Computed values

Q: What does DFT-LDA give for ZnSnO3 [Amm2] (remark: without LO-TO splitting)?
A: The highest Γ-point phonon frequency is 741 1/cm.

Task: estimate the PET-OMAD-S (machine-learned potential) result for orthorhombic InAlGa2P4 [Amm2] (remark: without LO-TO splitting).
Answer: highest Γ-point phonon frequency 404 1/cm

Q: What does DFT (r2SCAN) give for tetragonal In4GaAl3P8 [I-4m2] (remark: without LO-TO splitting)?
A: The highest Γ-point phonon frequency is 414 1/cm.

Task: estimate the DFT (PBEsol) result for trigonal AgAlSe2 [P3m1] (keeping the AgAlS2 lattice) (remark: without LO-TO splitting).
Answer: highest Γ-point phonon frequency 429 1/cm

Q: What does PET-OMAD-S (machine-learned potential) give for rhombohedral RbLaO2 [R-3m] (remark: without LO-TO splitting)?
A: The highest Γ-point phonon frequency is 393 1/cm.

Task: estimate the vdW-DF3-opt1 result for tetragonal Al3PAs2 [I-4m2] (remark: without LO-TO splitting).
Answer: highest Γ-point phonon frequency 425 1/cm

Task: estimate the DFT (PBEsol) result for tetragonal BeGaAlSe4 [I-4] (remark: without LO-TO splitting).
Answer: highest Γ-point phonon frequency 491 1/cm

Task: estimate the rVV10 result for InAlSe2Te [Cm] (+1.6% biaxial strain in the (001) plane, other dimensions held) (remark: without LO-TO splitting).
Answer: highest Γ-point phonon frequency 288 1/cm

Task: estimate the PET-MAD-S 1.6 (machine-learned potential) result for GaAlNP [Pmc21] (remark: without LO-TO splitting).
Answer: highest Γ-point phonon frequency 691 1/cm

Task: estimate the DFT (r2SCAN) result for hexagonal NaCaAt3 [P63/mmc] (remark: without LO-TO splitting).
Answer: highest Γ-point phonon frequency 228 1/cm

Q: What does DFT (PBEsol) give for delafossite YCuO2 [R-3m] (biaxially strained by +0.8% in the (0001) plane) (remark: without LO-TO splitting)?
A: The highest Γ-point phonon frequency is 672 1/cm.

Task: estimate the MACE-MPA-0 (machine-learned potential) result for Co2RhAl3 [P4/mmm] (remark: without LO-TO splitting).
Answer: highest Γ-point phonon frequency 354 1/cm

Task: estimate the MACE-MPA-0 (machine-learned potential) result for trigonal MgRh3In2 [P-3m1] (remark: without LO-TO splitting).
Answer: highest Γ-point phonon frequency 250 1/cm

Task: estimate the PET-OMAD-S (machine-learned potential) result for LuCuGa [P63/mmc] (remark: without LO-TO splitting).
Answer: highest Γ-point phonon frequency 206 1/cm

Task: estimate the PET-OMat-S (machine-learned potential) result for tetragonal WPtAg [P4/nmm] (biaxially strained by -1.2% in the (001) plane) (remark: without LO-TO splitting).
Answer: highest Γ-point phonon frequency 204 1/cm

Q: What does DFT (PBEsol) give for CaTaIr2Al [I-4m2] (remark: without LO-TO splitting)?
A: The highest Γ-point phonon frequency is 329 1/cm.